Simulation summary

AlHf4C3 (#194) | r²SCAN | DOS near E_F (about ±0.4 eV): 0.195 states/eV per atom
SrLa4 (I4/mmm), Y substituting for Sr, 1 in 5 | r²SCAN | DOS near E_F (about ±0.4 eV): 1.518 states/eV per atom
PtMn3(311) surface (#221), 5.4 Å film | r²SCAN | net spin moment: 3.29 μB per atom
Sc5YS6(010) surface (#12), 5.5 Å film | GGA-PBEsol | workfunction: 3.00 eV
CdZn2Mg3Se3Te3 (#8) | PET-MAD-S 1.6 (machine-learned potential) | volume: 28.6 A^3/atom
Ca3NSb (#194), silicon dopant on an antimony site, 1 in 6 | GGA-PBEsol | substitutional energy: 2.47 eV
RuLaMg(10-10) surface (#189), 6.3 Å film | r²SCAN | surface energy per unit area: 0.84 J m⁻²
AuTlI6 (#12) | r²SCAN | calculated E_g (direct): 1.262 eV